Hf2 S1 Se3 (space group P-3m1), ordering with P-3m1 symmetry, 25% of pairs unlike; PBEsol (remark: doubtful: it includes the strain energy of another functional's geometry); total energy with respect to the P3m1-ordered phase: 0.051 meV atom⁻¹
S1 Se3 Sn2 (space group P-3m1), ordering with P-3m1 symmetry, 25% of pairs unlike; PET-MAD-S 1.6+D3(BJ) (machine-learned potential); total energy with respect to the P3m1-ordered phase: 0.535 meV atom⁻¹
S1 Se3 Zr2 (space group P-3m1), ordering with P-3m1 symmetry, 25% of pairs unlike; LDA (remark: doubtful: it includes the strain energy of another functional's geometry); total energy with respect to the P3m1-ordered phase: 0.020 meV atom⁻¹
Mo2 S1 Se3 (space group P-3m1), ordering with P-3m1 symmetry, 5% of pairs unlike; PBE+D3(BJ); total energy with respect to the P3m1-ordered phase: 1.367 meV atom⁻¹
N3 Nb1 Ta1 V1 (space group P-6m2), ordering with P-6m2 symmetry, 14% of pairs unlike; RPBE (remark: doubtful: it includes the strain energy of another functional's geometry); total energy with respect to the P3m1-ordered phase: -0.039 meV atom⁻¹
S1 Se3 W2 (space group P-3m1); vdW-DF-C09 (remark: doubtful: it includes the strain energy of another functional's geometry); total energy with respect to the P3m1-ordered phase: 0.758 meV atom⁻¹
WSSe (space group P-3m1); LDA (remark: doubtful: it includes the strain energy of another functional's geometry); total energy with respect to the P3m1-ordered phase: 2.283 meV atom⁻¹
Nb1 S1 Se1 (space group P-6m2), ordering with P-6m2 symmetry, 5% of pairs unlike; PET-OMat-S (machine-learned potential) (remark: doubtful: it includes the strain energy of another functional's geometry); total energy with respect to the P3m1-ordered phase: 0.744 meV atom⁻¹
WTeMoO9 (space group P-3m1), P-3m1 order with 0% unlike pairs; r2SCAN (remark: doubtful: it includes the strain energy of another functional's geometry); total energy with respect to the P3m1-ordered phase: -0.703 meV atom⁻¹
In1 N2 Sc1 (space group R-3m); PBE0 (remark: doubtful: it includes the strain energy of another functional's geometry); total energy with respect to the P3m1-ordered phase: 7.888 meV atom⁻¹
GaScN2 (space group P-3m1); PET-OMAD-S (machine-learned potential); total energy with respect to the P3m1-ordered phase: -1.420 meV atom⁻¹
Al1 As2 Ga1 (space group Cc); PET-MAD-S 1.6 (machine-learned potential); total energy with respect to the P3m1-ordered phase: 1.014 meV atom⁻¹
Hf1 N3 Ti1 V1 (space group P-3m1), ordering with P-3m1 symmetry, 0% of pairs unlike; PET-MAD-S 1.6 (machine-learned potential); total energy with respect to the P3m1-ordered phase: 13.92 meV atom⁻¹
N2 Nb1 Zr1 (space group P-3m1); PBEsol (remark: doubtful); total energy with respect to the P3m1-ordered phase: 8.476 meV atom⁻¹
Au1 Ga1 Sb2 Te5 (space group P-3m1), ordering with P-3m1 symmetry, 33% of pairs unlike; LAK (remark: doubtful: it includes the strain energy of another functional's geometry); total energy with respect to the P3m1-ordered phase: 0.173 meV atom⁻¹
CdZnO2 (space group Pmc21), Pm order with 67% unlike pairs; PET-MAD-S 1.6+D3(BJ) (machine-learned potential); total energy with respect to the P3m1-ordered phase: -45.13 meV atom⁻¹